monoclinic HfO2 (P21/c), Rh on Hf's site, net spin 0 μB at charge -3 and 1 μB at charge -4, in a metastable form at charge -3
functional: HSE06
remark: a lower electronic state was found; one charge is never the lowest (negative U); the host also self-traps holes; such barriers missed their lab check, and real ones can be far lower
Marcus activation energy for hole capture by the defect in charge state -4: 1.92 eV